Simulation summary

* Pb5GeO8 (P-1), +2% biaxial strain in the (001) plane, other dimensions held: r2SCAN+rVV10 mean distance to the nearest neighbour 2.051 Å, shortest distance from Pb to its first shell of neighbours 2.109 Å, longest distance from Pb to its first shell of neighbours 2.488 Å
* TlFeSe2 (C2/m), -3% uniaxial strain along [010], other dimensions held: r2SCAN (remark: not the ground state; doubtful) mean distance to the nearest neighbour 2.458 Å, shortest distance from Tl to its first shell of neighbours 3.139 Å, longest distance from Tl to its first shell of neighbours 3.362 Å
* Hf2In2C (R-3m), +3% biaxial strain in the (0001) plane, other dimensions held: r2SCAN mean distance to the nearest neighbour 2.516 Å, shortest distance from In to its first shell of neighbours 2.827 Å, longest distance from In to its first shell of neighbours 3.430 Å
* Sn3S2Te4 (P3m1), on the lattice of Zr3S2Te4: r2SCAN+D3(BJ) mean distance to the nearest neighbour 2.784 Å, mean distance from the Sn site to its first shell of neighbours 2.775 Å